DFT results

formula & space group & method & superconducting temperature by anisotropic Eliashberg theory [K] \\
\hline
Ti2AlO & P63/mmc & anisotropic Eliashberg theory in PBEsol & 5.1 \\